GGA-PBE gives Ag2TeO3 (space group C2/m) (-1% uniaxial strain along [100]) an E(ε) − E(0) of 0.064 meV per atom and a σ$_{uniaxial}$ (tensile > 0) of -0.101 GPa.
PET-MAD-S 1.6 (machine-learned potential) gives Ag$_{9}$InSnBi (space group P3m1, no. 156) (under biaxial strain of +2% in the (0001) plane) an E(ε) − E(0) of 3.903 meV per atom and a mean biaxial stress (tension positive) of 1.529 GPa.
PET-OMAD-S (machine-learned potential) gives ordered Si$_{0.5}$Ge$_{0.25}$Sn$_{0.25}$ (space group P3m1, no. 156) (uniaxially strained by +2.25% along [11$\bar{2}$0]) an E(ε) − E(0) of 3.304 meV per atom and a σ$_{uniaxial}$ (tensile > 0) of 1.965 GPa.
PET-MAD-S 1.6 (machine-learned potential) predicts that GaSb (space group I$\bar{4}$m2, no. 119) (uniaxially strained by -2.25% along [110]) has an E(ε) − E(0) of 3.980 meV per atom and a σ$_{uniaxial}$ (tensile > 0) of -2.392 GPa.
GGA-PBE predicts that Ruddlesden–Popper Li$_{2}$SrNb$_{2}$O$_{7}$ (space group I4/mmm, no. 139) (under biaxial strain of +2% in the (001) plane, other dimensions fixed) has an E(ε) − E(0) of 11.29 meV per atom and a mean biaxial stress (tension positive) of 6.989 GPa.
LDA gives a sheet of BiSbSe3 (+1% uniaxial strain along a shortest lattice vector) an E(ε) − E(0) of 0.619 meV per atom and a σ$_{2D}$ (uniaxial, tensile positive) of 0.665 N/m.
GGA-PBE gives ordered Ge$_{0.75}$Si$_{1.25}$C (space group Pm, no. 6) (under biaxial strain of +0.8% in the (100) plane) (remark: doubtful) an E(ε) − E(0) of 0.752 meV per atom.
PET-MAD-S 1.6 (machine-learned potential) gives ordered Zr$_{0.5}$Ti$_{0.5}$O$_{2}$ (space group Cmmm, no. 65) (under biaxial strain of +1.2% in the (001) plane) an E(ε) − E(0) of 3.653 meV per atom and a mean biaxial stress (tension positive) of 4.146 GPa.
GGA-PBEsol gives MnFePtNi (space group P4mm, no. 99) (under biaxial strain of -2.4% in the (110) plane, other dimensions fixed) (remark: doubtful) an E(ε) − E(0) of 21.84 meV per atom.
PBE+D3(BJ) gives AlNbN$_{2}$Br$_{2}$ (space group Pm, no. 6) (under biaxial strain of -0.5% in the (100) plane) an E(ε) − E(0) of 0.991 meV per atom and a mean biaxial stress (tension positive) of -1.598 GPa.
SevenNet-0 (machine-learned potential) gives ordered Sn$_{0.5}$Ge$_{0.5}$Si$_{2}$N$_{4}$ (space group Pm, no. 6) (uniaxially strained by -3% along [001]) an E(ε) − E(0) of 6.811 meV per atom and a σ$_{uniaxial}$ (tensile > 0) of -5.840 GPa.
PET-OMAD-S (machine-learned potential) predicts that ordered Y$_{3}$In$_{0.5}$Al$_{0.5}$N$_{4}$ (space group C2/m, no. 12) (uniaxially strained by +1.5% along [100]) has an E(ε) − E(0) of 2.567 meV per atom and a σ$_{uniaxial}$ (tensile > 0) of 4.143 GPa.
GGA-PBE gives a two-dimensional crystal of ordered InSe$_{0.5}$S$_{0.5}$ (under an in-plane biaxial strain of +2%) an E(ε) − E(0) of 4.652 meV per atom and an average in-plane stress σ$_{2D}$ (+ tensile, − compressive) of 1.270 N/m.
GGA-PBEsol predicts that Sn4Ge9Si3 (space group P3m1) (+1.5% uniaxial strain along [0001]) has an E(ε) − E(0) of 2.119 meV per atom and a σ$_{uniaxial}$ (tensile > 0) of 1.878 GPa.
PET-OMat-S (machine-learned potential) predicts that ordered Sc$_{0.75}$In$_{0.25}$N (space group Cmmm, no. 65) (under biaxial strain of +2.4% in the (001) plane) has an E(ε) − E(0) of 16.63 meV per atom and a mean biaxial stress (tension positive) of 9.149 GPa.
MACE-MPA-0 (machine-learned potential) predicts that ordered Ba$_{0.5}$Sr$_{0.5}$Hf$_{0.5}$Zr$_{0.5}$O$_{3}$ (space group Pmmm, no. 47) (under +2.25% shear between [001] and [010]) (remark: doubtful: the cells may differ in a second way, such as a distortion that only some of them made, so their differences needn't come from the stated change) has an E(ε) − E(0) of -1.253 meV per atom and a tangential stress of 1.655 GPa.
r2SCAN+rVV10 predicts that Sb2Se2Te (space group R-3m) (+1% biaxial strain in the (0001) plane) has an E(ε) − E(0) of 1.502 meV per atom and a mean biaxial stress (tension positive) of 0.846 GPa.
EAM (force field) gives Fe$_{3}$Co$_{2}$Pt (space group P$\bar{3}$m1, no. 164) (under +2.25% shear between [11$\bar{2}$0] and [0001]) an E(ε) − E(0) of 1.254 meV per atom and a tangential stress of 1.553 GPa.
GGA-PBEsol gives CdSeO$_{3}$ (space group Pnma, no. 62) (under +3.38% shear between [010] and [100]) an E(ε) − E(0) of 0.934 meV per atom and a tangential stress of 0.644 GPa.
r2SCAN+rVV10 gives Bi3Se4 (space group R-3m) (+1.6% uniaxial strain along [1-100], other dimensions held) (remark: doubtful) an E(ε) − E(0) of 1.243 meV per atom.
PET-OMAD-S (machine-learned potential) gives Ca$_{4}$SnPbO$_{8}$ (space group P2/m, no. 10) (under biaxial strain of -2% in the (100) plane) an E(ε) − E(0) of 8.016 meV per atom and a mean biaxial stress (tension positive) of -4.989 GPa.
GGA-PBE gives a two-dimensional crystal of ordered Ge$_{0.5}$Sn$_{0.5}$I$_{2}$ (under an in-plane biaxial strain of +1.5%) an E(ε) − E(0) of 1.764 meV per atom and an average in-plane stress σ$_{2D}$ (+ tensile, − compressive) of 0.347 N/m.
GGA-PBE gives InGaO$_{3}$ (space group R$\bar{3}$, no. 148) (uniaxially strained by -4.5% along [11$\bar{2}$0]) an E(ε) − E(0) of 14.71 meV per atom and a σ$_{uniaxial}$ (tensile > 0) of -8.493 GPa.
rigid-ion Morse (force field) gives Ruddlesden–Popper Sr$_{4}$Ti$_{3}$O$_{10}$ (uniaxially strained by -0.8% along [100]) an E(ε) − E(0) of 0.410 meV per atom and a σ$_{uniaxial}$ (tensile > 0) of -1.288 GPa.